{"formula": "reaction cyclo[C(CH(CH)(CH2))CCHC(CH3)(O)CCH]* → CH3C(O)CCHC(CCH)CH(CH)CH2* on Ru(10-15)", "xc": "rev-vdW-DF2", "remark": "not checked against measurements", "energy change of the surface reaction, each species adsorbed on its own [eV]": -0.44}
{"formula": "bimolecular surface reaction of Al(CH3)3Cl and MoCl3 adsorbates to Al(CH3)2Cl and Mo(CH3)Cl3 adsorbates on the (111) face of molybdenum", "xc": "rev-vdW-DF2", "remark": "this method puts whole depositions too far uphill", "energy change of the surface reaction, each species adsorbed on its own [eV]": -0.91}
{"formula": "amorphous SiO2 surface bearing 4.1 OH groups per nm²", "case": "reaction O-H* + Hf(MeCp)2Me2 → O-Hf(MeCp)Me2* + MeCpH (Hf(MeCp)2Me2 = dimethylbis(methylcyclopentadienyl)hafnium), supercell area of 1.45 nm²", "xc": "HSE06-D3(BJ)//r2SCAN+rVV10", "remark": "not checked against measurements; one patch of a glass that a learned potential made; the slab has a lower form", "energy of the adsorbed products relative to the separated reactants [eV]": -1.18, "energy of the separated products relative to the separated reactants [eV]": -0.36, "desorption energy of the gaseous by-product [eV]": 0.83}